The reaction Ge-Se + H2S → Ge-SH + H-Se of one molecule with one Ge-Se bond in amorphous phase of GeSe₂ (at one 2.39 Å bond picked as typical, with the attacked Ge bonded to 4 Se, and the leaving Se to 1 Se and 1 Ge at an angle of 102° to the bond, in the product) was studied in r2SCAN+rVV10 (remark: a learned potential made the glass), where its Bader charge on the attacked Ge atom equals 1.10 e, its q_Bader(leaving Se) equals 0.07 e, its partial charge (Bader) on the molecule's S equals -0.37 e and its net atomic charge of the transferred H from Bader analysis equals -0.04 e. SrZrO₃ (perovskite, 8 f.u. cell, 1 Y in place of Zr, 1 F in place of O) (stress-free P1 cell, most stable ordering found, pseudocubic frame with a ≤ b ≤ c, single-domain state at 0 K, strain held fixed) was studied in r2SCAN+rVV10 with PBEsol's Born charges and ε∞ (remark: not checked against measurements; the cell is polar, so this may be a frozen ferroelectric's response), where its secant permittivity along a between ±1 MV/cm equals 35.6, its induced polarization along the a axis at 1 MV/cm for the stiffer field polarity equals 3.06 μC/cm², its stored energy density ∫E dP from 0 to 1 MV/cm along a, in the stiffer sense equals 1.53 J/cm³, its change in a-axis polarization from 0 to 1 MV/cm for the field polarity with the larger response equals 3.08 μC/cm² and its dielectric energy density under 1 MV/cm applied in the more polarizable sense along a equals 1.53 J/cm³. Within LAK on r2SCAN geometries, an O atom (bonded to 1 In and 2 Ga at 1.88 to 2.16 Å) in a-InGaO (In:Ga = 1:5) (defect-free, melt-quenched sample 3) (remark: such values missed their lab check; a learned potential made the glass) is found to have a ¹⁷O C_Q of 6.20 MHz. Within PBEsol (partly with r2SCAN force constants) + T-matrix and Boltzmann transport, ruthenium in an interstitial position in c-Si (defect conc. 1E20/cm³, zero charge, 2 unpaired e⁻) (remark: the same calculation in r2SCAN missed its lab check; leaves out scattering by the defect's spin or reorientation; from a small supercell, whose images affect the defect strongly) is found to have a κ_lat at 300 K with defect-induced IFC changes alone (defect mass set to zero) of 101 W m-1 K-1. gaseous InMe(OtBu) (name: (tert-butoxo)(methyl)indium) was studied in G0W0@ωB97X-D3(BJ)//ωB97X-D3(BJ) (remark: not checked against measurements), where its ionisation energy of occupied level 13, counted from the highest, degenerate levels grouped equals 15.4 eV, its ionisation energy of occupied level 14, counted from the highest, degenerate levels grouped equals 17.8 eV, its ionisation energy of occupied level 15, counted from the highest, degenerate levels grouped equals 21.7 eV, its ionisation energy of occupied level 16, counted from the highest, degenerate levels grouped equals 22.2 eV, its ionisation energy of occupied level 17, counted from the highest, degenerate levels grouped equals 23.7 eV and its ionisation energy of occupied level 18, counted from the highest, degenerate levels grouped equals 24.2 eV. B on Al's site in InAlP2 (P-4m2) was studied in r2SCAN with HSE06 band edges, where its single stable charge state of the dopant equals 0.00 e. Boron in an interstitial position in Ti₂N (P4₂/mnm) (B in its ground-state site, adjacent to 6 Ti and 2 N, alpha-rhombohedral boron as the reference state) was studied in r²SCAN (remark: not checked against measurements), where its solution energy E_sol excluding zero-point energy equals 0.56 eV. Within HISS, a Si dangling bond (backed by one Ge, one O and one Si) with added NH2 near the interface of HfO2/SiO2 on Si0.5Ge0.5(001) strained to Si (0.6 Å into the Si0.5Ge0.5 from interface 1, the upper (001) face of Si0.5Ge0.5 against SiO2) (remark: one site in one model; shallow levels aren't counted; a lower structure may be missing) is found to have a q (E_VBM ≤ EF ≤ E_CBM, Si₀.₅Ge₀.₅) of 0.00 e.